DFT results

[LAK on r2SCAN geometries] amorphous Ga-Zn-O with Ga:Zn = 5:1, Zn atom (bonded to 4 O; 3.60 Å from the defect) at interstitial H (charge -1; as H on metal; nearest metals Ga at 1.5 Å, Zn at 2.2 Å, Ga at 2.7 Å, Ga at 3.0 Å and Ga at 3.3 Å) (remark: such values missed their lab check; a learned potential made the glass; usually not the lowest form at this charge; includes a lasting rearrangement of the glass): ⁶⁷Zn C_Q = -11.1 MHz
[HSE06 on r2SCAN geometries] amorphous In-Zn-O with In:Zn = 1:2, Zn atom (bonded to 4 O; 3.30 Å from the defect) at interstitial H (charge -1; as H on metal; nearest metals Zn at 1.6 Å, Zn at 1.8 Å, Zn at 2.5 Å, In at 2.9 Å and Zn at 3.3 Å) (remark: such values missed their lab check; a learned potential made the glass; usually not the lowest form at this charge): ⁶⁷Zn C_Q = -13.9 MHz
[r2SCAN] amorphous In-Ga-Zn-O (In:Ga:Zn = 5:1:6), Zn atom (bonded to 4 O; 3.48 Å from the defect) at an O vacancy holding two H (charge 0; as one H on metal and a hydroxyl; the missing O was bonded to 2 In and 1 Ga; nearest metals Ga at 1.9 Å, In at 2.3 Å, In at 2.5 Å, Zn at 3.2 Å and Zn at 3.8 Å) (remark: such values missed their lab check; a learned potential made the glass; it may ionize in a larger cell): ⁶⁷Zn C_Q = 22.0 MHz, asymmetry parameter η of the electric field gradient tensor = 0.76
[LAK on r2SCAN geometries] amorphous In-Ga-Zn-O (In:Ga:Zn = 2:1:3), Zn atom (bonded to 4 O; 2.42 Å from the defect) at interstitial H (charge +1; as a hydroxyl; nearest metals Zn at 2.4 Å, Zn at 2.5 Å, Zn at 2.6 Å, Ga at 2.9 Å and Zn at 3.2 Å) (remark: such values missed their lab check; a learned potential made the glass; includes a lasting rearrangement of the glass): ⁶⁷Zn C_Q = -11.0 MHz